According to rSCAN, MgAg$_{2}$SnS$_{4}$ (P-42m, no. 111) has an average electron effective mass of 0.20 m_e.

According to HSE06, Ag$_{2}$ZnSiS$_{4}$ (Pc, no. 7) (+3% uniaxial strain along [010], other dimensions held) has an average electron effective mass of 0.23 m_e.

According to r²SCAN, Sr$_{2}$Sc$_{2}$O$_{5}$ (P4/mmm, no. 123) (-3% uniaxial strain along [100]) has an average electron effective mass of 0.75 m_e.

According to OFR2, Zn$_{2}$Ge$_{3}$O$_{8}$ (C2/m, no. 12) has an average electron effective mass of 0.26 m_e.

According to r²SCAN, Zn4SSe2Te (C222) has an average electron effective mass of 0.14 m_e.

According to LDA, ordered Hf$_{0.75}$Zr$_{0.25}$O$_{2}$ (I-42m, no. 121) (+1% biaxial strain in the (001) plane) has an average electron effective mass of 0.78 m_e.

According to WC, Bi2InGaC2O2 (P3m1) (on the lattice of Y2InGaC2O2) has an average electron effective mass of 0.23 m_e.

At the PBEsol level, CsAuBr₂ (P4/nmm, tetragonal) shows an average electron effective mass of 0.19 m_e.

According to SCAN+rVV10, SrCF (C2/m, no. 12) has an average electron effective mass of 0.86 m_e.

According to LDA, He (Im-3m) has an average electron effective mass of 1.04 m_e.

According to SOGGA, RbKNaSb (P6$_{3}$mc, no. 186) has an average electron effective mass of 0.10 m_e.

According to r2SCAN+D3(BJ)+SOC, S$_{2}$As$_{2}$O$_{9}$ (P2$_{1}$/c, no. 14) (at 1.5 GPa) (remark: doubtful: the result may have an error that comes from the set-up or the analysis) has an average electron effective mass of 1.75 m_e.

According to r²SCAN, ordered Mg$_{0.25}$Zn$_{0.75}$Se (P-4m2, no. 115) has an average electron effective mass of 0.15 m_e.

According to LAK, Sc3IrO6 (R-3) has an average electron effective mass of 2.54 m_e.

At the HISS level, SiH$_{2}$Br$_{2}$ (C2/c, no. 15) shows an average electron effective mass of 0.77 m_e.

At the r²SCAN level, MgIn$_{2}$SiO$_{6}$ (R-3, no. 148) shows an average electron effective mass of 0.31 m_e.